Calculated properties

According to DFT-PBEsol, a Pb substitutional on In in In$_{2}$Mg$_{2}$Ca$_{2}$Ba (R$\bar{3}$m) (site fraction 1/8) has an average DOS within approximately ±0.4 eV of the Fermi level of 0.591 states/eV per atom.